Calculated properties

r²SCAN gives MgPd6Au5 (Immm) an optical reflectivity R at 450 nm of 53 %, an optical reflectivity R at 550 nm of 57 %, an optical reflectivity R at 633 nm of 61 % and an optical reflectivity R at 650 nm of 62 %.

r²SCAN predicts that AuPd$_{5}$Fe$_{4}$ (P4/mmm) has an optical reflectivity R at 450 nm of 56 %, an optical reflectivity R at 550 nm of 59 %, an optical reflectivity R at 633 nm of 63 % and an optical reflectivity R at 650 nm of 63 %.

r²SCAN predicts that SnNbTiB (P$\bar{6}$m2) has an optical reflectivity R at 450 nm of 51 %, an optical reflectivity R at 550 nm of 50 %, an optical reflectivity R at 633 nm of 48 % and an optical reflectivity R at 650 nm of 47 %.

r²SCAN predicts that Ir4Pt (Immm) has an optical reflectivity R at 450 nm of 75 %, an optical reflectivity R at 550 nm of 74 %, an optical reflectivity R at 633 nm of 76 % and an optical reflectivity R at 650 nm of 76 %.